PET-OMat-S (machine-learned potential) run on Mg7S5SeTe (R3m) finished: compression modulus = 48 GPa
SevenNet-l3i5 (machine-learned potential) run on Ir2 Te1 (P63/mmc), lattice parameters set to Pt2Te values finished: compression modulus = 162 GPa
PET-OMat-S (machine-learned potential) run on Ga1 Hf6 N1 Tl1 (F-43m) finished: compression modulus = 128 GPa
r2SCAN run on Ag1 Hf1 Ti1 (I4mm) finished: compression modulus = 122 GPa
PET-OMAD-S (machine-learned potential) run on Mo2GaC (R3m) finished: compression modulus = 179 GPa
PBEsol run on IrCu5 (P4/mmm) finished: compression modulus = 195 GPa
PET-OMAD-S (machine-learned potential) run on Mo4 Ta2 Ti1 (C2/m) finished: compression modulus = 203 GPa
MACE-MPA-0 (machine-learned potential) run on C1 Si3 Sn4 (Amm2) finished: compression modulus = 65 GPa